First-principles data

1. MgSn(BO3)2 [R-3]: DD-RSH-CAM with spin-orbit coupling calculated excess of the least direct gap over the band gap by DD-RSH-CAM 0.08 eV
2. Bi₂CoFeO₆ [R3, rhombohedral]: DFT-r2SCAN density 8.91 g/cm³, energy above competing phases 46 meV/atom, cohesive energy 4.45 eV/atom
3. HfVN₂ [P6₃/mmc, hexagonal]: DFT-r2SCAN volume 10.7 Å³ per atom
4. SnO [Cmce], (001) surface: band alignment in G0W0 (on r2SCAN's bands) ionisation energy by G0W0 at the most stable face 5.94 eV, electron affinity by G0W0 3.57 eV; vs experimental value: SnO (P4/nmm): ionisation energy = 4.65 eV (film, p-type, measured in air, photoelectron spectroscopy in air), electron affinity = 3.8 eV (printed film about 4 nm thick, UPS)
5. Sb₂PSe₂ [C2/m, monoclinic]: r2SCAN+D4 bulk modulus 30 GPa
6. La₂Pd₄Al₃ [Cmce, orthorhombic], (010)-oriented surface: DFT-PBEsol surface energy 1.25 J/m²
7. GdPd₂Ga [Pnma, orthorhombic], (110)-oriented surface: DFT-r2SCAN work function 3.97 eV
8. Ba₂NiZn [R3m, rhombohedral]: r2SCAN+rVV10 barrier to sliding 0.65 meV/Å², barrier to sliding, at the harder gap if there are two 0.65 meV/Å²
9. B2 NiGa [Pm-3m, cubic], (110)-oriented surface, without spin polarization: DFT-r2SCAN surface energy 1.21 J/m²
10. Ag2Mo2O7 [P-1]: DFT-r2SCAN magnetic moment 0.00 μB per atom
11. HfAu2 [I4/mmm], (211) surface: DFT-PBEsol surface energy 1.73 J/m²
12. ScIr₃B₂ [P6/mmm, hexagonal], (30-31)-oriented surface: DFT-r2SCAN adsorption energy of H2O by r2SCAN -1.54 eV, adsorption energy of NH3 by r2SCAN -1.52 eV, adsorption energy of H2O less that of NH3 by r2SCAN -0.022 eV
13. CuSbS [Pnma, orthorhombic]: DFT-HSE06 calculated least direct gap 0.64 eV
14. Fe₅B₆ [Cmmm, orthorhombic]: r2SCAN+rVV10 bulk modulus 249 GPa
15. K₂SrAu₄ [R-3m, rhombohedral]: r2SCAN+rVV10 shear modulus 5 GPa, Young's modulus 14 GPa
16. Ti₄CN [Imma, orthorhombic]: DFT-PBEsol volume 12.6 Å³ per atom